LaRh2GeP (space group P4/nmm, no. 129)
functional: DFT (r2SCAN)
electrical resistivity of a square nanowire 8 nm wide at room temperature (r2SCAN, with any SOC correction): 54.1 uOhm cm
τ_Drude (300 K, r2SCAN, SOC-corrected where applicable): 6.4 fs
phonon contribution to the resistivity at 77 K from Ziman's formula with the r2SCAN functional and any spin-orbit coupling (SOC) correction: 8.74 uOhm cm
ħω_p (r2SCAN, incl. any SOC correction): 3.80 eV
temperature coefficient of the phonon-limited resistivity at room temperature: 0.361 % per K
ratio of worst-direction to best-direction resistivity in r2SCAN, after any SOC correction: 2.88